{"compound": "Sn2Ti5As2", "space_group": "Cmce, no. 64", "method": "r2SCAN", "plasma frequency [eV]": 1.70, "rms electron group velocity at E_F [×10⁵ m/s]": 2.30, "ρ_0λ product [×10⁻¹⁶ Ω m²]": 42.9, "smallest intraband plasma frequency [eV]": 1.61, "largest intraband plasma frequency [eV]": 1.76, "product of bulk resistivity and mean free path (ρ_0λ) along the optimal axis [×10⁻¹⁶ Ω m²]": 37.8}
{"compound": "ZnAg3Mg4Sr2", "space_group": "P-4m2, no. 115", "method": "r2SCAN", "plasma frequency [eV]": 4.94, "rms electron group velocity at E_F [×10⁵ m/s]": 6.80, "ρ_0λ product [×10⁻¹⁶ Ω m²]": 14.9, "smallest intraband plasma frequency [eV]": 4.11, "largest intraband plasma frequency [eV]": 5.31, "product of bulk resistivity and mean free path (ρ_0λ) along the optimal axis [×10⁻¹⁶ Ω m²]": 13.0}